Bi4(P2Se6)3 in P-1, (-111) surface, ending in 6 Se over Se by r2SCAN+rVV10 => computed surface band gap 1.47 eV
monoclinic MgSn5Te6(010) surface in C2/m, #12, outermost layer Sn2Te2, subsurface MgSnTe2 by r2SCAN+rVV10 => computed surface band gap 0.22 eV
mitscherlichite (K2CuCl4·2H2O), (110) face, outermost layer a half-occupied layer of K, subsurface Cl by r²SCAN => computed surface band gap 1.36 eV
MgNiO3 in Pnma, (100) surface, ending in 2 O over Mg by r2SCAN+U => computed surface band gap 0.00 eV
triclinic Ca4GeN4(001) surface in P-1, #2, outermost layer Ca, subsurface CaN by r²SCAN => computed surface band gap 1.19 eV
monoclinic AgAuS4(110) surface in P2/c, #13, outermost layer S, subsurface S by r²SCAN => computed surface band gap 0.51 eV
ludwigite-type Ni2FeO2(BO3), (111) face, outermost layer FeO (out of FeO2B), subsurface O, OB (out of FeO2B) and Ni2O4 by r2SCAN+U => computed surface band gap 0.90 eV
ZrCuSiAs-type LaMnAsO in P4/nmm, (102) surface, ending in MnO over As by r²SCAN => computed surface band gap 0.80 eV
Ba2GeO4 in P21/c, (011) surface, ending in 2 O over Ba by r²SCAN => computed surface band gap 3.31 eV
orthorhombic C6H2Cl4InN2S4(001) surface in Cmcm, #63, outermost layer 0.5 Cl (out of S2Cl), subsurface a half-occupied layer of InCl2, N, S2Cl0.5 (out of S2Cl), 2 C, C2H2, 2 C and S2Cl by r2SCAN+rVV10 => computed surface band gap 0.50 eV
monoclinic AgNi(CO3)2(22-1) surface in C2/c, #15, outermost layer O, subsurface O and 2 O by r2SCAN+U => computed surface band gap 0.49 eV
orthorhombic indium(I) tetrafluoroborate(001) surface in Pnma, #62, outermost layer F, subsurface F and In by r²SCAN => computed surface band gap 4.50 eV
trigonal potassium hexafluorotitanate(IV) in P-3m1, #164, (01-11) face, outermost layer 2 F, subsurface F by r²SCAN => computed surface band gap 5.27 eV
tetragonal cesium hydrogen sulfide(101) surface in I4/m, #87, outermost layer Cs, subsurface CsS2H by r2SCAN+rVV10 => computed surface band gap 3.63 eV
orthorhombic lutetium orthoaluminate(121) surface in Imma, #74, outermost layer 2 O, subsurface O by r²SCAN => computed surface band gap 4.51 eV
orthorhombic zinc germanium dinitride(110) surface, outermost layer ZnN, subsurface Zn by r²SCAN => computed surface band gap 0.86 eV
CaMn2O4 marokite(010) surface, outermost layer 2 O, subsurface 2 Mn by r2SCAN+U => computed surface band gap 1.27 eV
tetragonal magnesium ditantalate(101) surface in P4_2/mnm, #136, outermost layer a half-occupied layer of Mg, subsurface O by r²SCAN => computed surface band gap 3.40 eV
BaBeF4 in Pnma, (210) surface, ending in F over F and BaBeF by r²SCAN => computed surface band gap 7.79 eV
Mg2SnSe4 in Pnma, (100) surface, ending in Mg over 2 Se by r2SCAN+rVV10 => computed surface band gap 1.57 eV
CuAu2F8 in P21/c, (010) surface, ending in F over Au by r²SCAN => computed surface band gap 1.01 eV
AlTiNbO6 in P42nm, (100) surface, ending in 3 O over AlTiNb by r²SCAN => computed surface band gap 2.36 eV
monoclinic BaSr5O6(131) surface in C2/m, #12, outermost layer BaSr5O6, subsurface BaSr5O6 by r²SCAN => computed surface band gap 2.87 eV
monoclinic KEuPdO3(001) surface in C2/m, #12, outermost layer K, subsurface O by r²SCAN => computed surface band gap 0.10 eV
orthorhombic lanthanum polyphosphate(110) surface in C222_1, #20, outermost layer LaO, subsurface 2 O by r²SCAN => computed surface band gap 4.44 eV
triclinic SrCuO2(O2) in P-1, #2, (100) face, outermost layer O, subsurface O, O and Sr by r²SCAN => computed surface band gap 0.80 eV
orthorhombic Ba4B2ON4(001) surface in Cmce, #64, outermost layer Ba, subsurface 2 N by r²SCAN => computed surface band gap 2.52 eV
monoclinic CuBSeS(010) surface in Cc, #9, outermost layer Se, subsurface Cu by r²SCAN => computed surface band gap 1.15 eV
cubic magnesium scandium sulfide(110) surface in Fd-3m, #227, outermost layer a half-occupied layer of S, subsurface a half-occupied layer of Sc, a half-occupied layer of S and MgScS2 by r²SCAN => computed surface band gap 1.65 eV
B1 lead sulphide(111) surface, outermost layer a half-occupied layer of Pb, subsurface S by r2SCAN+rVV10 => computed surface band gap 0.58 eV
Sr2Mn2O5 in Pbam, (010) surface, ending in half a plane of O over O and Mn by r2SCAN+U => computed surface band gap 1.17 eV
Ba3Bi2(PO4)4 in C2/c, (100) surface, ending in Ba over O by r²SCAN => computed surface band gap 4.54 eV